Calculated properties

the gas-phase dissociative electron attachment e⁻ + ScCp2H → ScCp2⁻ + H by r²SCAN-D4//ωB97X-D3(BJ) (remark: not checked against measurements; a ground state's spin is unsure) => thermochemical reaction threshold ΔE(0 K) 2.59 eV
the gas-phase dissociative ionization e⁻ + ZrF4(AsH3) → ZrF3(AsH3) + F⁺ + 2 e⁻ by CCSD(T)//ωB97X-D3(BJ) (remark: not checked against measurements) => thermochemical reaction threshold ΔE(0 K) 24.12 eV
gas-phase dissociative ionization e⁻ + Co(CO)(NO)(PMe3) → Co(CO)(NO)⁺ + PMe3 + 2 e⁻ by PBE0-D3(BJ)//ωB97X-D3(BJ) (remark: not checked against measurements) => thermochemical reaction threshold ΔE(0 K) 9.12 eV
gas-phase dissociative ionization e⁻ + Si(NMe2)(OH) → Si(OH) + NMe2⁺ (rearranged) + 2 e⁻ by ωB97M-V//ωB97X-D3(BJ) (remark: not checked against measurements) => thermochemical reaction threshold ΔE(0 K) 9.80 eV